Q: What does r2SCAN meta-GGA give for the (10-10) surface of Au7Cu2 (P-62m) (6.7 Å film)?
A: The N(E) within ~0.2 eV of EF is 0.272 states/eV per atom.

Q: What does DFT (PBEsol) give for the (10-10) Au2Cu surface (P-62m) (6.5 Å film)?
A: The N(E) within ~0.2 eV of EF is 0.351 states/eV per atom.

Q: What does DFT (PBEsol) give for the (010) Rb2PdPtO4 surface (Amm2) (9.7 Å film)?
A: The N(E) within ~0.2 eV of EF is 0.777 states/eV per atom.

Q: What does TASK give for the (010) AgCuNiSn surface (Ama2) (13.4 Å film)?
A: The N(E) within ~0.2 eV of EF is 0.433 states/eV per atom.

Task: estimate the DFT (PBEsol) result for MgHf2Ni4Al (P-3m1).
Answer: N(E) within ~0.2 eV of EF 0.639 states/eV per atom

Task: estimate the r2SCAN meta-GGA result for the (110) surface of HfIrCoIn (F-43m) (4.5 Å film) (remark: doubtful).
Answer: N(E) within ~0.2 eV of EF 0.502 states/eV per atom

Task: estimate the optB86b-vdW result for D022 WNi3.
Answer: N(E) within ~0.2 eV of EF 0.692 states/eV per atom and avg. Fermi velocity vF 3.109 10⁵ m/s

Task: estimate the optB86b-vdW result for the (100) LaIr2Ga2 surface (P4/nmm) (8.5 Å film).
Answer: N(E) within ~0.2 eV of EF 0.517 states/eV per atom

Task: estimate the HSE06 hybrid DFT result for the (010) Co2Ge3 surface (C2/c) (4.9 Å film).
Answer: N(E) within ~0.2 eV of EF 0.335 states/eV per atom

Task: estimate the DFT (PBEsol) result for the (010) Ca2Pt2GaSn3 surface (Cm) (10.9 Å film).
Answer: N(E) within ~0.2 eV of EF 0.369 states/eV per atom

Task: estimate the r2SCAN meta-GGA result for the (111) Ni3Sb surface (Pm-3m) (8.5 Å film).
Answer: N(E) within ~0.2 eV of EF 0.726 states/eV per atom

Task: estimate the HSE06 hybrid DFT result for the (100) TiCoGe surface (Pnma) (9.2 Å film).
Answer: N(E) within ~0.2 eV of EF 0.101 states/eV per atom

Q: What does BEEF-vdW give for the (010) Y6PdCu5 surface (Cmmm) (14.6 Å film)?
A: The N(E) within ~0.2 eV of EF is 0.801 states/eV per atom.

Q: What does HSE06 hybrid DFT give for the (11-20) surface of Ti2NbMoC4 (R-3m) (4.6 Å film)?
A: The N(E) within ~0.2 eV of EF is 0.288 states/eV per atom.

Task: estimate the SOGGA result for a (110) film of YAlSi (about 7 Å thick (on the ordered crystal's own axes), with Ga for the outermost Al).
Answer: N(E) within ~0.2 eV of EF 0.425 states/eV per atom

Task: estimate the r2SCAN meta-GGA result for the (001) Ti3Ni surface (Cmcm) (4.1 Å film).
Answer: N(E) within ~0.2 eV of EF 1.502 states/eV per atom